Computed values

HSE06 run on regular Hf atom (as a self-trapping site) near the interface of HfO2/nitrided SiO2 on Si(001), 3.3 Å into the amorphous HfO2 from interface 3, the second interface of SiO2 with HfO2, at a site bonded to 5 O (remark: one site in one model; shallow levels aren't counted) finished: charge state stable for all Fermi levels in the Si band gap = 0.00 e
TASK run on interstitial hydrogen near the interfaces of a ZrO2/SiO2 bilayer dielectric on Si(001), 2.1 Å into the amorphous SiO2 from interface 2, the first interface of SiO2 with ZrO2, bonded to 1 O at charge +1, bonded to 1 Zr at charge -1 (remark: one site in one model; shallow levels aren't counted) finished: charge state stable for all Fermi levels in the Si band gap = -1 e
r2SCAN run on a Si dangling bond (backed by two N and one O) with added NH2 near the interface of Si2N2O on Si(001), 3.4 Å into the amorphous Si2N2O from interface 2 (remark: one site in one model; shallow levels aren't counted; a lower structure may be missing; the passivant also bonds to other atoms) finished: charge state stable for all Fermi levels in the Si band gap = 0.00 e
r2SCAN run on La on Si's site near the interface of SiO2 on Si(001) (model 3), 2.0 Å into the amorphous SiO2 from interface 2, at a site bonded to 4 O (remark: one site in one model; shallow levels aren't counted) finished: charge state stable for all Fermi levels in the Si band gap = -1 e
TASK run on interstitial Si near the interface of Si4O5N2 on Si(001), 0.3 Å into the amorphous Si4O5N2 from interface 1, bonded to 1 N + 3 Si at charge +2, bonded to 1 O + 2 Si at charge -2 (remark: one site in one model; shallow levels aren't counted) finished: charge state stable for all Fermi levels in the Si band gap = 0.00 e